crystal & case & functional & remark & computed mean energy of the minority-spin Pb s level in the gap (above the valence band edge) [eV] & computed bottom of the minority-spin Pb s level in the gap (above the valence band edge) [eV] & computed top of the minority-spin Pb s level in the gap (above the valence band edge) [eV] & filling of the minority-spin Pb s level in the gap [%] & share on Pb of the minority-spin Pb s level in the gap [%] \\
\hline
β polymorph of Ga2O3 (C2/m) with 6.3×10²⁰ lead atoms per cm³ in place of 1.67% of its gallium atoms & neutral dopant in a periodic supercell, site coordinated by 6 O, undoped r2SCAN lattice parameters, Cs site symmetry, without SOC & LAK on r²SCAN geometries & not checked against measurements; another form is close in energy, and other methods may prefer it & 2.98 & 2.76 & 3.03 & 0.0 & 36 \\